DFT results

1. bare Ge(100), with buckled dimers (p(2×2)), surface Ge atom (bonded to 2 Ge, and to 2 O of the adsorbate; 0.6 Å below the adsorbate-free surface's top heavy atom; one of 2 alike) beside reacted O3 (split into O (on Ge) and O2 (on Ge)), coverage 0.78 per nm²: r2SCAN on r2SCAN+rVV10 geometries (remark: other products may be lower) Q_Bader of Ge (ground state) 0.94 e, q_Bader(Ge) with the core hole (hole charge included) 0.91 e, range of initial-state Ge 3d5/2 core-level shifts among like atoms (max − min) 0.07 eV
2. rutile germanium(IV) oxide, tungsten atom occupying a germanium lattice site, charge +2, atom: Ge with 6 O at 1.84 to 1.95 Å, 3.0 Å from the defect: r2SCAN meta-GGA QTAIM atomic charge of Ge in the ground state 2.59 e, defect-induced change in the Bader charge on germanium 0.01 e
3. Si₀.₅Ge₀.₅(100)-(2×1):Cl with one Cl per dimer atom, surface Ge atom (bonded to Cl, 2 Si and Ge; 2.1 Å below the surface's top heavy atom; one of 2 alike): r2SCAN on r2SCAN+rVV10 geometries (remark: one random arrangement of the alloy) Q_Bader of Ge (ground state) 0.32 e, q_Bader(Ge) with the core hole (hole charge included) -0.12 e